Simulation summary

amorphous In-Ga-Zn-O (In:Ga:Zn = 1:2:1), O atom (bonded to 1 In, 1 Ga and 1 Zn; 3.29 Å from the defect) at an O vacancy holding one H (charge -1; as H on metal; the missing O was bonded to 1 In, 1 Ga and 1 Zn; nearest metals Ga at 1.7 Å, In at 2.1 Å, Zn at 2.5 Å, Ga at 2.9 Å and Ga at 3.1 Å); DFT-r2SCAN (remark: not checked against measurements; a learned potential made the glass; it may ionize in a larger cell; metals trap two of the electrons, and in HSE06 such forms are almost never as stable as charge +1; without the cell's charged background, about 0.2 eV higher per unit of positive charge; with the core hole its sign may differ); initial-state O 1s binding-energy shift (relative to its element's mean in the defect-free film) -0.31 eV; initial-state O 1s binding-energy shift (relative to the same atom without the defect) 0.12 eV
substitutional F on the O site in amorphous In-Zn-O (In:Zn = 1:2), at an O site originally bonded to Zn at 1.93 Å, Zn at 2.07 Å, Zn at 2.07 Å, Zn at 2.15 Å, Zn at 2.16 Å; DD-PBE0 (remark: a learned potential made the glass; not checked against measurements; one site in one model); reaction energy of filling the O vacancy (negative if favourable) (from ½F2, charge 0 when empty and +1 when filled, Fermi level at the conduction band minimum) -4.11 eV; reaction energy of filling the O vacancy (negative if favourable) (from ½F2, charge +2 when empty and +1 when filled, Fermi level at the conduction band minimum) -3.27 eV
hydroxylated wurtzite ZnO(0001) with 5.6×10¹⁴ cm⁻² bridging OH groups, reaction OH* + aniline → NHPh* + H2O (surface group's replacement), 1.08 nm² supercell; RPBE//r2SCAN+rVV10 (remark: not checked against measurements; the polar slab has an unscreened field; the product isn't quite the equation's); transition-state energy (relative to the separated reactants) -0.05 eV; reverse barrier (from the adsorbed products) 0.02 eV
amorphous Ga2O3, 108 O atoms, defect-free, quenched sample 2; r2SCAN with semicore states (remark: such values missed their lab check; a learned potential made the glass); mean size of the quadrupole coupling C_Q of ¹⁷O (over all) 5.00 MHz; mean size of the quadrupole coupling C_Q of ¹⁷O (over the 3 bonded to 2 metals) 5.42 MHz; mean size of the quadrupole coupling C_Q of ¹⁷O (over the 93 bonded to 3 metals) 5.31 MHz; mean size of the quadrupole coupling C_Q of ¹⁷O (over the 12 bonded to 4 metals) 2.53 MHz
Si(100)-(2×1), with one F on each dimer atom, surface F atom (bonded to Si; level with the adsorbate-free surface's top heavy atom) beside reacted GaMe3 (split into C2H6Ga (on Si) and CH3 (on Si)), coverage 0.85 per nm²; r2SCAN on r2SCAN+rVV10 geometries (remark: other products may be lower); Bader charge of F (ground state) -0.86 e; Bader charge of F (with the core hole, counting its charge) -0.08 e
one Cr atom on free-standing monolayer GaS with one S vacancy in the upper face; r2SCAN+rVV10 (remark: not checked against measurements); barrier to pass through the sheet from its deepest site 3.26 eV
amorphous hydrogenated silicon-rich nitride (SiN:H) with 13 atomic percent hydrogen (simulation cell Si$_{52}$N$_{56}$H$_{16}$), reaction Si-N + H2 → Si-H + H-N of one molecule with one Si-N bond, local geometry of one bond chosen for a low-lying saddle point: length 1.79 Å, target Si attached to 2 N and 2 Si, departing N attached to 3 Si at 112° and 115° relative to the bond; PBE0-D3(BJ) on r2SCAN+rVV10 geometries (remark: the same calculation in r2SCAN+rVV10 missed its lab check on reaction energies; the glass is a bond-switching model; the attacked bond doesn't fully break); reaction energy (from the free gas and the empty glass, negative if favourable) 0.45 eV
surface reaction NH$_3$* + I* ⟶ NH$_2$* + HI* on the Ni/Si-terminated NiSi(111) slab; r2SCAN+rVV10//rev-vdW-DF2 (remark: not checked against measurements); reaction energy (each species adsorbed separately) 1.59 eV
Ru(0001) (bare) versus SiOCH, represented by methylated amorphous SiO$_2$ with 2.8 Si–CH$_3$ and 1.4 OH per nm², initial uptake of tricarbonyl(trimethylenemethane)ruthenium after the inhibitor 1,2,4-triazole (100 Pa; a full layer wherever it stays), partial pressure of the precursor: 10 Pa; transition-state theory on rev-vdW-DF2//r2SCAN+rVV10 (no better than guessing on published processes) (remark: this method missed its lab check on sticking probabilities; first steps on ideal surfaces, not a film's selectivity; one patch of a glass that a learned potential made; the slab may have a lower form; this approach missed its lab check on selectivity; uptake on Ru(0001) may be too high; uptake on SiOCH may be too low); log10 of the uptake rate on Ru(0001) over that on SiOCH (150 °C) 0.5
second transition state in the aqueous cleavage of the Si-O bond of SiF3-OAs(OH)2 (a cluster model of arsenic-doped oxide) by acid hydrolysis with H3O⁺, 3 further explicit waters, etchant at 1 mol/L, associative path; at this point: H transfer; B3LYP-D4/C-PCM; Si-O distance (bond to the leaving group) 1.646 Å; magnitude of the imaginary frequency 352 cm-1
hydrolytic cleavage of the silicon–oxygen bond of the SiO$_2$ model compound Si(OH)F$_2$-OSiH$_3$ facilitated by aqueous H$_3$PO$_4$, 3 extra explicit H2O, [etchant] = 1 M, associative pathway; PBE0-D3(BJ)/SMD//B3LYP-D4 (remark: this method missed its lab check); Gibbs energy of the fourth transition state relative to the separated reactants (Si-O breaks, 25 °C) 56.3 kJ/mol; Gibbs energy of the product complex relative to the separated reactants (25 °C) 28.7 kJ/mol
a-Al$_2$O$_3$ (7.2 OH/nm²), H2O adsorbed on a full inhibitor layer of (dimethylamino)trimethylsilane (bound by SiMe3(NMe2) + H* → SiC3H9* + C2H7N; 2.7 per nm²), surface cell area 1.11 nm², p = 10 Pa; transition-state theory on HSE06-D3(BJ)//r2SCAN+rVV10 (remark: r2SCAN+rVV10 missed its lab check on layers' densities and losses; one patch of a glass that a learned potential made; the slab has a lower form); log10 of the equilibrium fractional coverage by the intact molecule, ignoring reactions (250 °C) -5.7
clean W(100) surface, one impact of a neutral 15 eV He atom, incident along the normal, on a line that passes 0.55 Å from W at the top and 1.49 Å from W 1.5 Å below the top, slab at 0 K, at the moment of the greatest force on the projectile; r2SCAN molecular dynamics (remark: one trajectory, not a mean); force on the projectile 54.3 eV/Å; distance from the projectile to the nearest W atom 1.14 Å; depth of the projectile (below the host's highest atom, negative above it) -0.92 Å; kinetic energy of the projectile 2.98 eV
V_O–N complex near the a-Al$_2$O$_3$/a-InGaZnO$_4$ interface, in the amorphous Al$_2$O$_3$, 1.2 Å away from interface 1; DFT-HSE06 (remark: one site in one model); net spin moment (charge state +2) 1 μB; length of the N atom's shortest bond, to O (charge state +2) 1.308 Å; intrinsic atomic orbital (IAO) charge of the N atom (charge state +2) -0.34 e; largest Hirshfeld spin of one atom, on N (charge state +2) 0.53 μB
gaseous Ir(MeCp)(CO)2, name: dicarbonyl(methylcyclopentadienyl)iridium; ωB97M-V without VV10//ωB97X-D3(BJ); dipole moment 3.87 D
electron-induced dipolar dissociation of gaseous WO$_3$ into O⁻ and WO$_2$⁺; ωB97M-V//ωB97X-D3(BJ) (remark: not checked against measurements); thermochemical threshold energy at 0 K 13.37 eV
polar Pca21 HfO$_2$ containing 12.5 Y atoms per 100 cation sites and 3.12 compensating vacancies per 100 O sites (dopants successively filling adjacent cation sheets normal to [001]), at zero stress, Hf$_{28}$Y$_4$O$_{62}$ supercell without domain walls, tensor axes: 1 long axis, 3 along P (P = 0 in fluorite); DFT-PBEsol (remark: not checked against measurements; a more distorted form of the stress-free polar phase is lower); elastic constant C44 80 GPa; elastic constant C55 77 GPa; elastic constant C66 105 GPa
one Mn atom on free-standing graphene with a six-atom hole (one ring) whose 6 rim atoms each carry one H; RPBE on r2SCAN+rVV10 geometries (remark: the same calculation in r2SCAN+rVV10 missed its lab check); binding energy (at its deepest site, against the free atom, positive if bound) 0.23 eV; energy relative to the free atom (at the transition state for passing through) 1.01 eV; energy relative to an adatom on the pristine sheet (at its deepest site) -0.47 eV; energy relative to an adatom on the pristine sheet (at the transition state for passing through) 0.77 eV
Bi2/Cu(111), lowest-energy flat-lying configuration; r2SCAN+rVV10; shortest Bi-Bi distance within the cluster 3.11 Å; shortest distance to a surface Cu atom 2.63 Å; net Bader charge on the cluster 0.25 e; net Hirshfeld spin moment on the cluster 0.0 μB; adhesion energy against the free cluster frozen in this shape (positive if bound) 4.57 eV
Cl adatom on Ir(111) precovered with 5.8 O atoms per nm², supercell area of 1.03 nm²; r2SCAN+rVV10//rev-vdW-DF2 (remark: the same calculation in rev-vdW-DF2 missed its lab check on clean surfaces); adsorption energy (negative if bound) -3.06 eV; change in adsorption energy from the clean surface (positive if weaker) 0.34 eV
ZrSi2-type LuGe$_2$; RPBE + Boltzmann transport (remark: the same calculation in r2SCAN missed its lab check); phonon-limited resistivity at 673 K (along a) 55.8 μΩ cm; phonon-limited resistivity at 673 K (along b) 90.0 μΩ cm; phonon-limited resistivity at 673 K (along c) 39.1 μΩ cm; phonon-limited resistivity at 673 K (averaged over directions) 55.0 μΩ cm
gaseous Co(Me-amd)2, Me-amd: N,N'-dimethylacetamidinate; PBE0-D3(BJ) (remark: a ground state's spin is unsure); shortest Co-N distance (centre to ligand) 2.016 Å; longest Co-N distance (centre to ligand) 2.02 Å; intrinsic atomic orbital charge on the central Co 1.20 e; Bader charge on the central Co 1.23 e
V_N near the Al$_{0.25}$Ga$_{0.75}$N/GaN(0001) interface, with the Al$_{0.25}$Ga$_{0.75}$N pseudomorphic, in GaN, 4.2 Å from interface 1 (GaN (0001), Ga face, against Al$_{0.25}$Ga$_{0.75}$N), 4 Ga neighbours; HISS (remark: one site in one model; the same calculation in HSE06 missed its lab check); transition level above valence band of GaN (+3/+1) 0.90 eV; transition level above valence band of GaN (+1/0) 3.62 eV; transition level above valence band of GaN (0/-1) 3.67 eV
gaseous Al(OAc), name: (acetato)aluminium; ωB97M-V//ωB97X-D3(BJ) (remark: not checked against measurements); vertical ionization energy 8.29 eV; adiabatic ionization energy 7.99 eV
N at the Mo(110)/α-quartz SiO$_2$(0001) coincidence interface with O-terminated SiO$_2$, one impurity atom per 1.19 nm², near-coincidence match of 17:6 surface cells, in-plane rotation 4.7°, misfit accommodated by straining SiO$_2$ -0.9% and -4.3%; DFT-PBEsol (remark: the same calculation in r2SCAN missed its lab check; an idealized interface, with no sites tried inside the SiO2; the partner has distorted; the conductor would break within itself first; the fracture surfaces are metastable; the bare oxygen-rich face may have a lower form); Rice-Wang change in the work of separation per solute atom (negative if embrittling) (solute on the Mo fracture surface) -1.33 eV
EI fragmentation W(C$_6$H$_6$)(CO)$_2$ + e⁻ → [C$_6$H$_6$]⁺ + W(CO)$_2$ + 2e⁻ (gas phase); B2GP-PLYP-D3(BJ)//ωB97X-D3(BJ) (remark: not checked against measurements); thermochemical threshold energy at 0 K 12.99 eV
gaseous Ta(NtBu)H3, name: (tert-butylimido)trihydridotantalum; ωB97M-V without VV10//ωB97X-D3(BJ) (remark: not checked against measurements); mean static electronic polarizability 15.7 Å³
pair of neutral Ir and Tl atoms in vacuum, lowest state found, E(AB) − E(A) − E(B); scalar-relativistic PBE0 (remark: not checked against measurements); interaction energy (1 Å apart) 360.6 eV; interaction energy (1.1 Å apart) 230.5 eV
clean Mo(110) surface, F atom (bonded to Mo; one of 2 alike) of intact adsorbed MoF6, surface concentration Γ = 0.89 nm⁻²; PBEsol ΔSCF on r2SCAN+rVV10 geometries (remark: its lab check passed, but had no case like this; at best metastable, as a reacted form is lower; a charge-transfer final state, so the main line may lie higher); core-level F 1s binding energy (from the Fermi level, calibrated to one measured line) 684.07 eV
wurtzite GaN in P63mc, P on N's site next to interstitial H, in its lowest form at each charge; DFT-r2SCAN (remark: not checked against measurements); transition level above valence band (+1/-1) 2.07 eV; pressure coefficient of the transition level's height above the valence band (+1/-1) -8 meV/GPa; pressure coefficient of the transition level's depth below the conduction band (+1/-1) 43 meV/GPa
the reactant complex of the gas-phase reaction Hf(CH3O)3Cp + Si(OH)(CH3)(OSiH3)2 → Hf(OSi(CH3)(OSiH3)2)(CH3O)3 + CpH, singlet; second reactant: a molecular model of a silanol beside a methyl; surface modeled: a low-k organosilicate; PBE0-D3(BJ)//ωB97X-D3(BJ) (remark: not checked against measurements); enthalpy at 298 K relative to the separated reactants -52.1 kJ/mol
reaction 15/4 Mo3Si(s) + Si3H8(g) → 9/4 Mo5Si3(s) + 4 H2(g); optB88-vdW//rev-vdW-DF2 (remark: not checked against measurements); electronic reaction energy -2.47 eV; reaction free energy with each gas at 1 bar (200 °C) -3.95 eV; reaction free energy with each gas at 1 bar (300 °C) -4.23 eV; reaction free energy with each gas at 1 bar (400 °C) -4.51 eV